Simulation summary

According to r2SCAN, orthorhombic KSrP [Pnma] has a magnetization M of 0.0 μ_B/atom. At the r2SCAN level, orthorhombic RePt2 [Immm] shows a magnetization M of 0.0 μ_B/atom. At the HSE06 level, rutile germanium dioxide shows a magnetization M of 0.0 μ_B/atom. At the r2SCAN+U level, lithiophilite (lithium manganese phosphate) shows a magnetization M of 0.0 μ_B/atom. According to r2SCAN, spinel cobalt manganite has a magnetization M of 0.7 μ_B/atom. In the lab, CoMn2O4 (spinel) shows a saturation moment per atom of 0.014 μB (4 K). At the r2SCAN level, ScPd2In4 [P4/mmm] shows a magnetization M of 0.0 μ_B/atom. According to HSE06+D3, Al2GeSe [I-42d] has a magnetization M of 0.0 μ_B/atom. At the r2SCAN+rVV10 level, triclinic Mg4CoNi2C5 [P-1] shows a magnetization M of 0.0 μ_B/atom. At the r2SCAN level, tetragonal Ni2PdSe2 [I4/mmm] (remark: the magnetic order is undecided) shows a magnetization M of 0.0 μ_B/atom. According to r2SCAN, monoclinic InGa3N4 [Cm] has a magnetization M of 0.0 μ_B/atom. According to r2SCAN+rVV10, orthorhombic K2SiAs2 [Ibam] has a magnetization M of 0.0 μ_B/atom. According to r2SCAN+rVV10, cubic InGa3Sb4 [P-43m] has a magnetization M of 0.0 μ_B/atom.